First-principles data

Al2Pb2O5 (space group Immm, #71) | SOGGA | average volume per atom 20.3 Å³ per atom
K2Ga2As3 (space group P21/c), +0.75% uniaxial strain along [100] | PBEsol | CBM effective mass 0.16 mₑ
Mg2SbN3 (space group C2/c, #15) | r²SCAN | avg. NN distance at the Sb site (5 neighbors) 2.075 angstrom
CaLiGa3 (space group I-4m2) | PBEsol | density of states N(E) averaged over approximately E_F ± 0.2 eV 0.355 states/eV per atom | modulus of rigidity (Hill average) 34.34 GPa | Hill-averaged Young's modulus 84.27 GPa | stiffness matrix element C11 96.21 GPa | stiffness matrix element C12 18.30 GPa | stiffness matrix element C13 35.06 GPa
C18H4I4N4S4 (space group P-1, #2), under 2 GPa pressure | HSEsol | calculated E_g^dir 2.030 eV | hole effective mass m_h* harmonically averaged over directions 2.295 mₑ
ordered ScIn0.5Ga0.5O3 (space group R-3, #148), R-3 atomic arrangement with 33% mixed pairs | B3LYP (remark: doubtful: it includes the strain energy of another functional's geometry) | total energy with respect to the R-3 configuration with 67% unlike-atom pairs -22.94 meV/atom
AlCuTi4 (space group P4/mmm, #123), +1.5% biaxial strain in (110), no Poisson relaxation | LDA (VWN) | density of states N(E) averaged over approximately E_F ± 0.2 eV 0.946 states/eV per atom
ordered Sn0.2Ge0.2Si0.6 (space group Imm2, #44) | r²SCAN | average volume per atom 23.2 Å³ per atom
HfMnGaC (space group P-6m2), spins ferromagnetic | LDA (remark: doubtful) | average volume per atom 12.8 Å³ per atom
Ga4GeO4 (space group Cmc21, #36), same cell size and shape as Al4GeO4 | HSE06 | mean nearest-neighbor separation 1.899 angstrom | avg. NN distance at the Ga site (3 neighbors) 1.874 angstrom
Pb2Hg2SeTe3 (space group Cm) | sX-LDA | calculated band-gap energy 0.39 eV
CoPtCu5 (space group R3m), -1.2% biaxial strain in the (0001) plane | r²SCAN | lattice strain perpendicular to the (0001) planes 0.809 %